Relaxed structures from a DFT study of interstitial H at the Ga core of the 90° Shockley partial in GaSb (F-43m)

They can include metastable forms and reference structures, such as a clean host or a free molecule. Learned potentials proposed many of the starting structures, and made any amorphous part.

The defect in the dipole's cell (Ga288HSb288, charge +3), relaxed in r2SCAN:
577
Lattice="21.2393 -21.3152 0.0118 23.7565 21.3152 -0.032 0 0 17.3492" pbc="T T T"
Sb 22.111 -18.202 0.016
Ga 24.589 -17.304 0.016
Sb 16.966 -14.635 0.012
Sb 24.476 -14.647 0.01
Ga 19.474 -13.748 0.014
Ga 26.944 -13.714 0.003
Sb 11.879 -11.096 0.023
Sb 19.437 -11.085 0.009
Sb 26.911 -11.072 0
Ga 21.944 -10.205 0.005
Sb 29.422 -7.559 -0.006
Sb 21.98 -7.543 0.005
Ga 16.979 -6.656 0
Ga 24.487 -6.654 0
Ga 31.914 -6.7 0.014
Ga 9.304 -6.628 0.018
Sb 9.208 -3.959 0.022
Sb 24.611 -3.991 0
Sb 31.963 -4.049 0.015
Ga 4.148 -3.101 0.022
Ga 19.663 -3.11 -0.002
Ga 27.121 -3.094 -0.008
Sb 20.027 -0.461 -0.002
Ga 1.221 0.454 0.036
Sb 22.864 3.11 -0.006
Sb 38.345 3.064 0.006
Ga 25.388 4.016 -0.007
Ga 40.839 4.021 -0.008
Ga 18.028 4.071 -0.004
Sb 33.097 6.607 0.024
Sb 18.075 6.701 0.002
Sb 25.506 6.674 -0.002
Ga 35.626 7.524 -0.005
Ga 20.563 7.571 -0.005
Ga 28.028 7.551 0.002
Sb 13.121 10.185 -0.016
Sb 20.578 10.218 0.002
Sb 28.066 10.216 0
Ga 15.608 11.048 0.024
Ga 23.067 11.112 -0.007
Ga 30.583 11.098 0.014
Sb 23.024 13.77 -0.009
Sb 30.555 13.769 -0.002
Ga 18.054 14.574 -0.015
Ga 25.519 14.659 -0.01
Sb 25.406 17.32 -0.016
Ga 20.401 18.184 -0.016
Sb 3.764 -0.443 0.104
Ga 8.561 0.429 0.082
Ga 33.074 3.914 0.069
Sb 15.581 13.684 0.066
Ga 34.463 -3.259 0.188
Ga 15.357 0.718 0.225
Sb 34.984 -0.679 0.698
H 13.749 0.577 0.7
Ga 12.241 0.678 1.577
Sb 37.623 -0.658 1.918
Sb 13.222 -3.873 2.013
Sb 11.845 3.248 2.046
Sb 30.619 -11.091 2.145
Ga 13.169 -6.566 2.099
Ga 15.851 -3.079 2.139
Sb 31.105 -0.496 2.119
Sb 23.738 -0.442 2.148
Ga 26.287 0.465 2.088
Ga 42.506 0.475 2.141
Sb 26.642 3.111 2.15
Ga 7.024 4.062 2.128
Ga 9.406 7.598 2.102
Sb 18.38 -18.19 2.18
Ga 20.87 -17.29 2.185
Sb 20.741 -14.637 2.179
Sb 28.177 -14.615 2.155
Ga 15.65 -13.794 2.181
Ga 23.234 -13.753 2.175
Sb 15.646 -11.105 2.173
Sb 23.192 -11.095 2.17
Ga 33.122 -10.284 2.159
Ga 10.621 -10.167 2.195
Ga 18.169 -10.211 2.18
Ga 25.681 -10.201 2.171
Sb 33.11 -7.659 2.163
Sb 10.63 -7.469 2.184
Sb 18.21 -7.536 2.186
Sb 25.71 -7.547 2.168
Ga 20.736 -6.66 2.175
Ga 28.204 -6.67 2.16
Sb 5.452 -3.966 2.199
Sb 20.868 -3.994 2.183
Sb 28.301 -4.013 2.161
Ga 38.001 -3.273 2.168
Ga 30.796 -3.154 2.186
Ga 23.395 -3.093 2.165
Ga 7.96 -3.024 2.232
Ga 18.933 0.452 2.203
Sb 4.587 3.107 2.175
Sb 19.158 3.108 2.172
Ga 36.93 3.862 2.168
Ga 21.658 4.006 2.165
Ga 29.212 3.972 2.158
Ga 14.303 4.139 2.155
Sb 29.298 6.647 2.162
Sb 36.881 6.571 2.157
Sb 21.769 6.663 2.167
Sb 14.346 6.754 2.167
Ga 31.842 7.507 2.206
Ga 16.847 7.56 2.173
Ga 24.269 7.566 2.166
Sb 16.852 10.194 2.188
Sb 24.308 10.227 2.166
Sb 31.867 10.202 2.181
Ga 19.332 11.087 2.17
Ga 26.813 11.117 2.166
Sb 19.29 13.735 2.169
Sb 26.788 13.783 2.163
Ga 21.766 14.637 2.162
Ga 29.297 14.681 2.17
Sb 21.649 17.293 2.152
Ga 24.121 18.197 2.15
Sb 23.769 20.857 2.161
Ga 35.586 -6.813 2.274
Sb 16.441 -0.462 2.279
Ga 5.07 0.461 2.258
Sb 34.287 3.012 2.292
Sb 35.557 -4.183 2.375
Sb 7.66 -0.359 2.425
Ga 33.548 0.447 2.614
Sb 12.675 -0.417 3.972
Ga 12.054 -3.026 4.239
Sb 41.221 -0.462 4.246
Ga 29.874 0.451 4.238
Ga 38.646 0.455 4.2
Sb 16.963 -14.648 4.344
Sb 24.469 -14.65 4.345
Ga 19.472 -13.759 4.345
Ga 26.949 -13.763 4.34
Sb 19.44 -11.097 4.342
Sb 26.898 -11.116 4.335
Ga 14.389 -10.163 4.332
Ga 21.946 -10.214 4.339
Ga 29.381 -10.248 4.321
Sb 21.985 -7.553 4.337
Sb 29.376 -7.616 4.328
Sb 14.408 -7.468 4.308
Ga 31.878 -6.848 4.332
Ga 24.486 -6.656 4.334
Sb 31.879 -4.231 4.329
Sb 24.609 -3.998 4.33
Ga 19.623 -3.088 4.345
Ga 27.113 -3.104 4.325
Sb 27.387 -0.45 4.299
Ga 1.24 0.463 4.333
Sb 15.448 3.117 4.295
Sb 22.876 3.11 4.331
Sb 38.314 3.098 4.321
Sb 8.189 3.231 4.334
Ga 17.941 3.995 4.335
Ga 25.402 4.011 4.32
Ga 40.836 4.008 4.309
Ga 10.645 4.139 4.272
Sb 18.039 6.647 4.342
Sb 25.52 6.676 4.328
Sb 10.643 6.76 4.263
Ga 20.531 7.537 4.333
Ga 35.626 7.508 4.336
Ga 13.127 7.602 4.338
Ga 28.043 7.565 4.326
Sb 13.115 10.224 4.339
Sb 20.563 10.19 4.334
Sb 28.089 10.238 4.329
Ga 23.051 11.096 4.335
Ga 30.612 11.142 4.339
Sb 23.013 13.755 4.331
Sb 30.617 13.832 4.332
Ga 18.054 14.597 4.347
Ga 25.505 14.644 4.328
Sb 25.383 17.303 4.321
Ga 20.407 18.201 4.315
Sb 22.118 -18.199 4.353
Ga 24.596 -17.3 4.356
Sb 11.879 -11.107 4.357
Ga 16.954 -6.616 4.35
Ga 9.384 -6.511 4.362
Sb 39.214 -4.071 4.362
Sb 17.049 -3.941 4.364
Sb 9.395 -3.799 4.366
Ga 4.116 -3.115 4.356
Sb 3.748 -0.454 4.36
Sb 20.004 -0.44 4.424
Ga 15.164 0.462 4.39
Ga 22.553 0.458 4.353
Sb 30.437 3.067 4.355
Sb 33.091 6.596 4.407
Ga 15.619 11.034 4.366
Sb 15.601 13.661 4.406
Ga 34.288 -3.287 4.542
Ga 33.057 3.901 4.466
Ga 8.778 0.666 4.696
Sb 33.8 -0.693 5.067
Ga 11.047 0.657 5.739
Sb 31.148 -0.67 6.258
Sb 37.663 -0.504 6.432
Ga 42.485 0.46 6.419
Sb 11.82 3.145 6.387
Sb 18.353 -18.201 6.515
Ga 20.85 -17.304 6.52
Sb 20.729 -14.647 6.518
Sb 28.176 -14.606 6.525
Ga 23.224 -13.765 6.516
Ga 15.698 -13.742 6.512
Sb 15.669 -11.071 6.497
Sb 23.181 -11.107 6.511
Sb 30.622 -11.092 6.49
Ga 33.114 -10.25 6.52
Ga 10.622 -10.172 6.525
Ga 18.188 -10.197 6.508
Ga 25.67 -10.218 6.502
Sb 25.692 -7.567 6.504
Sb 33.106 -7.624 6.528
Sb 10.631 -7.475 6.527
Sb 18.226 -7.533 6.503
Ga 20.748 -6.658 6.503
Ga 28.185 -6.708 6.499
Ga 13.166 -6.564 6.498
Sb 28.251 -4.065 6.501
Sb 5.425 -3.998 6.515
Sb 20.879 -3.998 6.5
Sb 13.215 -3.87 6.492
Ga 30.74 -3.271 6.478
Ga 37.96 -3.168 6.509
Ga 23.405 -3.098 6.499
Ga 7.922 -3.047 6.518
Sb 23.758 -0.449 6.512
Ga 26.265 0.482 6.49
Sb 4.583 3.121 6.516
Sb 19.133 3.095 6.507
Sb 26.622 3.125 6.501
Ga 14.301 4.018 6.476
Ga 21.644 3.992 6.495
Ga 29.172 4.009 6.494
Ga 37.036 3.991 6.527
Ga 7.031 4.073 6.531
Sb 14.329 6.663 6.487
Sb 21.762 6.654 6.501
Sb 29.283 6.673 6.505
Sb 36.946 6.659 6.504
Ga 16.819 7.53 6.512
Ga 31.819 7.546 6.542
Ga 9.416 7.589 6.454
Ga 24.266 7.55 6.496
Sb 16.843 10.171 6.532
Sb 24.304 10.213 6.5
Sb 31.859 10.227 6.517
Ga 19.328 11.06 6.503
Ga 26.811 11.099 6.498
Sb 19.299 13.707 6.5
Sb 26.777 13.764 6.495
Ga 21.765 14.645 6.497
Ga 29.284 14.654 6.495
Sb 21.653 17.306 6.489
Ga 24.127 18.209 6.49
Sb 23.792 20.872 6.467
Ga 35.594 -6.801 6.579
Sb 35.564 -4.171 6.648
Ga 15.807 -3.012 6.551
Sb 7.328 -0.43 6.622
Ga 4.848 0.459 6.564
Ga 18.68 0.454 6.575
Sb 34.518 3.064 6.636
Sb 16.074 -0.35 6.728
Ga 35.237 0.492 6.947
Sb 11.052 -0.414 8.231
Ga 30.143 0.454 8.54
Sb 14.442 -7.516 8.644
Ga 11.712 -3.009 8.561
Sb 27.558 -0.453 8.589
Sb 41.381 -0.465 8.626
Ga 38.899 0.438 8.552
Sb 30.475 3.096 8.634
Ga 10.683 4.094 8.57
Sb 10.64 6.72 8.613
Sb 22.11 -18.202 8.691
Ga 24.587 -17.304 8.693
Sb 16.965 -14.635 8.687
Sb 24.476 -14.646 8.685
Ga 19.473 -13.748 8.688
Ga 26.943 -13.714 8.68
Sb 11.879 -11.095 8.698
Sb 19.437 -11.085 8.683
Sb 26.911 -11.072 8.675
Ga 14.401 -10.195 8.671
Ga 21.945 -10.206 8.679
Ga 29.403 -10.202 8.658
Sb 29.421 -7.558 8.669
Sb 21.981 -7.544 8.679
Ga 24.487 -6.655 8.674
Ga 31.915 -6.7 8.689
Ga 9.304 -6.623 8.695
Ga 16.978 -6.647 8.673
Sb 39.204 -4.099 8.654
Sb 9.21 -3.956 8.699
Sb 17.103 -3.984 8.666
Sb 24.611 -3.992 8.673
Sb 31.964 -4.05 8.689
Ga 4.148 -3.1 8.698
Ga 19.653 -3.107 8.671
Ga 27.121 -3.094 8.666
Sb 20.014 -0.458 8.668
Ga 1.222 0.454 8.71
Ga 22.527 0.461 8.652
Sb 8.261 3.114 8.665
Sb 22.862 3.109 8.669
Sb 38.344 3.064 8.68
Sb 15.524 3.234 8.674
Ga 33.074 3.914 8.744
Ga 25.386 4.016 8.667
Ga 40.839 4.021 8.666
Ga 18.001 4.061 8.672
Sb 33.097 6.607 8.699
Sb 18.071 6.693 8.679
Sb 25.505 6.674 8.672
Ga 35.626 7.525 8.67
Ga 13.128 7.562 8.651
Ga 20.557 7.569 8.67
Ga 28.027 7.551 8.676
Sb 13.121 10.188 8.658
Sb 20.578 10.217 8.677
Sb 28.066 10.217 8.674
Ga 15.608 11.049 8.699
Ga 23.066 11.112 8.668
Ga 30.583 11.099 8.689
Sb 15.581 13.685 8.741
Sb 23.024 13.77 8.666
Sb 30.556 13.77 8.674
Ga 18.054 14.575 8.659
Ga 25.519 14.659 8.665
Sb 25.406 17.32 8.659
Ga 20.401 18.185 8.659
Sb 3.763 -0.443 8.779
Ga 8.584 0.437 8.767
Ga 34.464 -3.259 8.863
Ga 14.943 0.675 8.999
Sb 34.984 -0.679 9.373
Ga 12.657 0.667 10.021
Sb 37.623 -0.658 10.592
Sb 13.227 -3.859 10.684
Sb 11.876 3.157 10.706
Sb 28.179 -14.616 10.83
Ga 23.233 -13.752 10.849
Sb 15.646 -11.105 10.848
Sb 23.191 -11.095 10.845
Sb 30.62 -11.093 10.82
Ga 33.122 -10.282 10.834
Ga 25.68 -10.2 10.846
Sb 33.109 -7.658 10.839
Sb 25.709 -7.547 10.843
Ga 20.736 -6.66 10.848
Ga 28.203 -6.669 10.835
Ga 13.171 -6.552 10.774
Sb 28.301 -4.012 10.836
Ga 38.001 -3.273 10.842
Ga 23.394 -3.093 10.838
Ga 15.854 -3.047 10.812
Sb 31.105 -0.497 10.793
Sb 23.742 -0.442 10.812
Ga 26.29 0.465 10.758
Ga 42.505 0.475 10.815
Sb 4.587 3.107 10.85
Sb 19.157 3.107 10.842
Sb 26.642 3.112 10.823
Ga 36.93 3.862 10.842
Ga 21.653 4.005 10.839
Ga 29.212 3.973 10.832
Ga 7.026 4.06 10.8
Ga 14.288 4.153 10.8
Sb 29.298 6.647 10.837
Sb 36.881 6.571 10.832
Sb 21.769 6.662 10.84
Sb 14.351 6.762 10.843
Ga 9.41 7.595 10.775
Ga 16.85 7.565 10.846
Ga 24.268 7.565 10.84
Sb 24.308 10.227 10.841
Ga 19.334 11.089 10.844
Ga 26.814 11.118 10.84
Sb 19.29 13.737 10.844
Sb 26.788 13.783 10.837
Ga 21.767 14.639 10.836
Ga 29.298 14.682 10.845
Sb 21.649 17.294 10.826
Ga 24.121 18.197 10.825
Sb 23.768 20.857 10.835
Sb 18.379 -18.19 10.855
Ga 20.868 -17.29 10.86
Sb 20.74 -14.637 10.853
Ga 15.65 -13.793 10.856
Ga 10.622 -10.163 10.87
Ga 18.169 -10.211 10.853
Sb 10.634 -7.464 10.858
Sb 18.21 -7.537 10.855
Ga 35.586 -6.813 10.949
Sb 5.453 -3.965 10.874
Sb 20.867 -3.995 10.851
Ga 30.796 -3.154 10.861
Ga 7.963 -3.023 10.909
Sb 16.416 -0.431 10.893
Ga 5.071 0.462 10.931
Ga 18.907 0.452 10.866
Ga 31.842 7.508 10.88
Sb 16.854 10.197 10.863
Sb 31.868 10.204 10.855
Sb 34.287 3.012 10.966
Sb 35.556 -4.183 11.05
Sb 7.66 -0.359 11.098
Ga 33.548 0.447 11.289
Sb 12.668 -0.374 12.555
Ga 12.071 -2.975 12.903
Sb 41.221 -0.462 12.921
Ga 29.873 0.452 12.912
Ga 38.646 0.455 12.874
Sb 15.448 3.111 12.941
Ga 10.669 4.114 12.898
Sb 10.648 6.742 12.929
Sb 22.117 -18.198 13.027
Ga 24.595 -17.3 13.028
Sb 16.962 -14.648 13.019
Sb 24.469 -14.649 13.019
Ga 19.472 -13.758 13.019
Ga 26.949 -13.764 13.012
Sb 11.879 -11.106 13.03
Sb 19.439 -11.096 13.016
Sb 26.898 -11.116 13.01
Ga 14.389 -10.16 13.006
Ga 21.946 -10.214 13.013
Ga 29.38 -10.247 12.993
Sb 21.984 -7.553 13.011
Sb 29.375 -7.615 13.002
Sb 14.409 -7.465 12.979
Ga 31.877 -6.848 13.007
Ga 24.485 -6.655 13.008
Ga 16.956 -6.619 13.02
Ga 9.388 -6.503 13.035
Sb 31.878 -4.231 13.005
Sb 39.214 -4.07 13.036
Sb 24.609 -3.997 13.003
Sb 17.054 -3.947 13.023
Sb 9.41 -3.789 13.037
Ga 4.117 -3.115 13.03
Ga 19.627 -3.091 13.017
Ga 27.112 -3.103 13
Sb 3.746 -0.455 13.032
Sb 27.386 -0.448 12.972
Ga 15.152 0.449 13.024
Ga 1.238 0.463 13.007
Ga 22.567 0.458 13.018
Sb 22.879 3.111 13.003
Sb 30.437 3.067 13.029
Sb 38.314 3.098 12.995
Sb 8.199 3.231 13.002
Ga 17.936 3.993 13.001
Ga 25.404 4.012 12.995
Ga 40.835 4.008 12.984
Sb 18.041 6.646 13.013
Sb 25.522 6.677 13.001
Ga 20.532 7.537 13.006
Ga 35.626 7.509 13.011
Ga 13.124 7.605 13.006
Ga 28.044 7.566 13
Sb 13.114 10.227 13.014
Sb 20.564 10.19 13.008
Sb 28.091 10.24 13.003
Ga 15.619 11.034 13.04
Ga 23.052 11.096 13.009
Ga 30.613 11.145 13.013
Sb 23.013 13.755 13.006
Sb 30.621 13.835 13.005
Ga 18.054 14.597 13.021
Ga 25.506 14.644 13.003
Sb 25.384 17.303 12.996
Ga 20.407 18.202 12.99
Sb 20.026 -0.445 13.067
Ga 33.057 3.901 13.141
Sb 33.091 6.597 13.081
Sb 15.6 13.661 13.08
Ga 34.288 -3.287 13.217
Ga 8.771 0.663 13.368
Sb 33.799 -0.693 13.742
Ga 11.065 0.675 14.363
Sb 31.147 -0.669 14.933
Sb 37.662 -0.504 15.107
Ga 42.485 0.46 15.094
Sb 11.817 3.153 15.052
Ga 14.295 4.022 15.105
Ga 9.416 7.585 15.113
Sb 23.792 20.872 15.142
Sb 18.353 -18.201 15.19
Ga 20.85 -17.304 15.194
Sb 20.729 -14.647 15.193
Sb 28.176 -14.607 15.197
Ga 23.224 -13.765 15.19
Ga 15.698 -13.742 15.186
Sb 15.669 -11.071 15.171
Sb 23.181 -11.106 15.186
Sb 30.623 -11.095 15.16
Ga 33.113 -10.25 15.195
Ga 10.623 -10.171 15.199
Ga 18.188 -10.198 15.182
Ga 25.67 -10.218 15.176
Sb 25.691 -7.566 15.179
Sb 33.106 -7.624 15.203
Sb 10.633 -7.473 15.199
Sb 18.227 -7.534 15.175
Ga 20.749 -6.659 15.178
Ga 28.184 -6.708 15.174
Ga 13.166 -6.559 15.169
Sb 28.25 -4.064 15.176
Sb 5.426 -4 15.189
Sb 20.882 -3.999 15.173
Sb 13.214 -3.862 15.156
Ga 30.74 -3.27 15.153
Ga 37.96 -3.168 15.184
Ga 7.924 -3.053 15.183
Ga 15.818 -3.053 15.22
Ga 23.407 -3.097 15.174
Sb 23.76 -0.448 15.185
Ga 4.841 0.459 15.236
Ga 18.752 0.452 15.223
Ga 26.266 0.482 15.165
Sb 4.585 3.121 15.188
Sb 19.14 3.099 15.173
Sb 26.623 3.126 15.175
Ga 21.652 3.995 15.168
Ga 29.173 4.01 15.168
Ga 37.036 3.991 15.202
Ga 7.035 4.073 15.195
Sb 14.329 6.667 15.156
Sb 21.766 6.656 15.174
Sb 29.284 6.674 15.179
Sb 36.946 6.659 15.178
Ga 16.821 7.531 15.18
Ga 31.82 7.547 15.217
Ga 24.269 7.552 15.17
Sb 16.843 10.172 15.206
Sb 24.305 10.213 15.174
Sb 31.86 10.228 15.191
Ga 19.329 11.061 15.176
Ga 26.812 11.099 15.173
Sb 19.299 13.708 15.175
Sb 26.777 13.764 15.169
Ga 21.765 14.645 15.171
Ga 29.284 14.652 15.168
Sb 21.653 17.306 15.163
Ga 24.127 18.209 15.164
Ga 35.594 -6.801 15.254
Sb 35.564 -4.171 15.323
Sb 7.319 -0.436 15.286
Sb 16.171 -0.395 15.301
Sb 34.518 3.064 15.31
Ga 35.237 0.492 15.621
Sb 11.03 -0.434 16.878
Ga 11.716 -3.028 17.24
Ga 38.899 0.438 17.226
Ga 30.142 0.455 17.216
Ga 10.659 4.109 17.217
Ga 14.401 -10.197 17.344
Ga 29.404 -10.204 17.329
Sb 14.441 -7.517 17.316
Sb 39.204 -4.1 17.329
Sb 17.113 -3.992 17.344
Sb 27.556 -0.453 17.266
Sb 41.381 -0.465 17.301
Ga 22.538 0.461 17.331
Sb 8.252 3.109 17.337
Sb 30.475 3.096 17.309
Sb 15.523 3.304 17.334
Sb 10.634 6.731 17.283
Ga 13.127 7.558 17.322
